{"formula": "AlGaAs2", "sg": "#216", "xc": "MACE-MPA-0 (machine-learned potential)", "ΔE vs. R3m order [meV per atom]": 0.154}